hexagonal LuTi2B6 in P6/mmm was studied in r²SCAN, where its total magnetic moment per atom equals 0.00 μB per atom. tetragonal Nb4Al in I4/mmm was studied in r²SCAN, where its enthalpy of formation equals -0.16 eV atom⁻¹. Within r²SCAN, rhombohedral Mg2VMoO6 in R3 is found to have a V/N of 10.3 Å³/atom. InSbSi2Se6 in R3 was studied in rev-vdW-DF2, where its crystallographic density Dx equals 4.95 g/cc and its energy above the convex hull of competing phases equals 1 meV per atom. La2MgZn2 in Cmmm was studied in r²SCAN, where its enthalpy of formation equals -0.27 eV atom⁻¹. orthorhombic Cs4Ag2F13 in Cmmm was studied in r²SCAN, where its crystallographic density Dx equals 4.40 g/cc and its cohesive energy per atom equals 2.94 eV atom⁻¹. Within HSE06, Ag5Sn2Cl9 in I4/mmm is found to have a calculated lowest direct bandgap of 1.87 eV. Within r²SCAN, KRuO3 in P63/mmc is found to have a largest local moment of 1.26 μ_B and a saturation magnetization of 0.00 T. Within HSEsol, Pb3S2I2 in C2/m is found to have a V/N of 34.2 Å³/atom. BeCr12GeO21 in R3 (gap: own, wavelength: 589, thickness: 500) was studied in r2SCAN+U, where its calculated absorption onset relative to the band gap equals 0.24 eV, its calculated Kane energy at the minimum direct band gap equals 0.02 eV, its refractive index at a wavelength of 589 nm equals 2.52 and its birefringence at a wavelength of 589 nm equals 0.047. trigonal CeAl2Si2 in P-3m1 was studied in r²SCAN, where its largest local moment equals 0.99 μ_B, its saturation magnetization equals 0.12 T, its abs(P(EF)) equals 30 % and its energy of the lowest non-ferromagnetic order relative to the ferromagnetic state equals 5 meV per magnetic atom. Within r²SCAN, tetragonal Ta2Nb2W3 in I4/mmm (non-spin-polarized) is found to have a V/N of 17.0 Å³/atom. tetragonal LiPt2Ga in I4/mmm was studied in r²SCAN, where its elastic shear modulus equals 71 GPa and its Young's modulus E equals 188 GPa. Within r2SCAN+D4, Hg4O2BrF in C2 is found to have a crystallographic density Dx of 8.41 g/cc and an energy above the convex hull of competing phases of 111 meV per atom. Within r2SCAN+rVV10, tetragonal MgPdIn in I4mm is found to have a crystallographic density Dx of 7.65 g/cc, an energy above the convex hull of competing phases of 8 meV per atom, a cohesive energy per atom of 3.50 eV atom⁻¹ and a Fermi-level density of states of 0.27 per eV per atom. Within r2SCAN+rVV10, formic acid (CH2O2) in Pna21 is found to have a total magnetic moment per atom of 0.00 μB per atom.